A (1 0 0)-oriented surface of Co2AgCu (space group I4/mmm, tetragonal) (8.9 Å thick film) was studied in HSE06 (remark: doubtful: the cells may be in different spin or electronic states, so their differences needn't come from the stated change), where its magnetic moment equals 0.97 μB per atom.

Ti3Zn3N (space group Fd-3m) was studied in LDA (remark: doubtful: it includes the strain energy of another functional's geometry), where its formation energy equals -0.87 eV per atom.

Within PBEsol, Nb substituting for Si in Cr3Si (space group Pm-3n) (1 in 8) is found to have a substitution energy of 3.37 eV.

Mg substituting for In in CuIn2Bi2 (space group C2/c) (1 in 12) was studied in PBEsol, where its density of states within about 0.4 eV of the Fermi level equals 0.390 states/eV per atom.

Within PBEsol+D3(BJ), germanium at the arsenic position (3-fold site) in Ba2SrIn2As4 (space group P-1, triclinic) (1 out of 16) is found to have a calculated gap between filled and empty levels of 0.000 eV.

Co6HfZr2Si6 (space group I4/mmm, tetragonal) was studied in r2SCAN, where its density of states within about 0.4 eV of the Fermi level equals 0.485 states/eV per atom.

The (001) surface of PdAgF4 (space group P21/c) (11.2 Å film) was studied in HSE06, where its ionization energy equals 7.80 eV.

Within SOGGA, CaLaCo4 (space group F-43m) is found to have a density of states within about 0.4 eV of the Fermi level of 1.369 states/eV per atom, a spin polarisation near the Fermi level of -52.56 % and a largest spin moment on one atom of 0.916 μB.

MoFe2Pt3 (space group P4/mmm) was studied in LDA, where its density of states within about 0.2 eV of the Fermi level equals 0.697 states/eV per atom, its spin polarisation near the Fermi level equals -15.93 % and its largest spin moment on one atom equals 2.880 μB.

Nb2Pt2Ag3Pd5 (space group Cm, monoclinic) was studied in r2SCAN, where its density of states within about 0.4 eV of the Fermi level equals 0.456 states/eV per atom, its shear modulus (Hill average) equals 70.32 GPa, its Young's modulus (Hill average) equals 186.6 GPa, its energy of mixing from NbPtPd4 and NbPtAg4 in the Cmmm structure equals -44.61 meV/atom, its Poisson's ratio (Hill average) equals 0.327 and its longitudinal speed of sound in a polycrystal equals 4.669 km/s.

Zr3Ta2C5 (space group C2/m) was studied in r2SCAN, where its density of states within about 0.4 eV of the Fermi level equals 0.245 states/eV per atom.

Within r2SCAN, the (100) surface of ZrFeNiSi2 (space group I-4m2) (3.7 Å film) is found to have a calculated band gap of 0.00 eV.

A (1 1 0)-oriented surface of Sc4PS4 (space group I4/m, tetragonal) (5.8 Å thick film) was studied in PBEsol, where its work function equals 3.76 eV.

Within HISS, SrLaFeSnO6 (space group Pc, monoclinic) (remark: not the ground state) is found to have a calculated widest gap near the Fermi level of 4.231 eV, a calculated gap between filled and empty levels of 4.231 eV and a largest spin moment on one atom of 4.241 μB.

HfSnGe2O8 (space group Imm2, orthorhombic) was studied in r2SCAN, where its calculated smallest direct gap equals 2.357 eV.

A (10-11)-oriented surface of tin sesquiselenide (Sn2Se3) (space group R-3c, rhombohedral) (5.8 Å thick film) was studied in PET-OMAD-S (machine-learned potential), where its surface energy equals 0.30 J/m².

Within vdW-DF2, a (1 0 1)-oriented surface of Ti3Ru2Au (space group P4/mmm, tetragonal) (11.6 Å thick film) is found to have a work function of 4.20 eV.

ordered In0.75Ga0.25P0.5Sb0.5 (space group P3m1, trigonal) was studied in r2SCAN, where its formation energy equals -0.25 eV per atom.

Within r²SCAN0, antimony at the sulfur position (next to 1 As and 3 Bi) in Bi3AsS6 (space group Cmc2_1, orthorhombic) (1 out of 24) is found to have a calculated widest gap near the Fermi level of 1.662 eV, a calculated gap between filled and empty levels of 1.662 eV, a net spin moment of the cell of 1 μB and a largest spin moment on one atom of 0.363 μB.

Within HSE06, hydrogen at the oxygen position in rocksalt barium oxide (1 out of 16) is found to have a calculated widest gap near the Fermi level of 3.231 eV and a calculated gap between filled and empty levels of 0.000 eV. Experimentally, undoped BaO (rocksalt, Fm-3m) has a band gap of 4.0 eV.

Within r²SCAN+D4, a neutral O interstitial in AgIn4AlSe8 (space group P-42m) (28-atom cell, from the pure elements) is found to have a formation energy of -1.19 eV.

A (1 0 0)-oriented surface of Ba2MgF6 (space group I4/mmm, tetragonal) (6.0 Å thick film) was studied in r²SCAN+SOC (remark: doubtful: it includes the strain energy of another functional's geometry), where its surface energy equals 0.68 J/m².

Within r2SCAN, a (0 0 1)-oriented surface of EuHfS3 (space group Pnma, orthorhombic) (12.9 Å thick film) is found to have an electron affinity of 4.01 eV.

Within HSE06, RbLi2F3 (space group I4/mmm) is found to have a volume of 12.4 Å³ per atom.

In4GaScN6 (space group Pmm2, orthorhombic) was studied in MACE-MPA-0 (machine-learned potential), where its formation energy equals -0.30 eV per atom.

Within PBEsol, LaIn2BiSe4 (space group P2/m, monoclinic) is found to have a shear modulus (Hill average) of 19.08 GPa, a Young's modulus (Hill average) of 49.17 GPa, a Poisson's ratio (Hill average) of 0.288, a longitudinal speed of sound in a polycrystal of 3.175 km/s, a transverse speed of sound in a polycrystal of 1.731 km/s and an elastic Debye temperature of 186.8 K.

CsRbCuAuCl6 (space group I-4m2, tetragonal) was studied in PBEsol+U (remark: doubtful: it includes the strain energy of another functional's geometry), where its energy of mixing from Cs2CuAuCl6 and Rb2CuAuCl6 in the I4/mmm structure equals 0.632 meV/atom.

Fe10Si (space group C2/m, monoclinic) was studied in MACE-MPA-0 (machine-learned potential), where its lowest optical phonon at the zone centre (negative if imaginary) equals 162.9 cm⁻¹.

Titanium at the vanadium position (site 3 of 3) in VWN2 (space group P3m1, trigonal) (1 out of 12) was studied in PBEsol+DMFT, where its largest lasting moment of a d shell in the paramagnet equals 0.182 μB and its largest instantaneous moment of a d shell equals 1.734 μB.

A neutral N vacancy (site 5 of 5) in Ga2B3N5 (space group Cm) (30-atom cell) was studied in PBEsol (remark: doubtful), where its net spin moment of the cell equals 0.500 μB and its largest spin moment on one atom equals 0.035 μB.

Within r2SCAN, Sr3LaTa2Fe2O12 (space group P1) is found to have a largest spin moment on one atom of 3.843 μB.

cobalt (Co) (space group P6/mmm, hexagonal) was studied in HSE06 (remark: doubtful: the cells may be in different spin or electronic states, so their differences needn't come from the stated change), where its density of states within about 0.2 eV of the Fermi level equals 0.661 states/eV per atom and its spin polarisation near the Fermi level equals -70.59 %.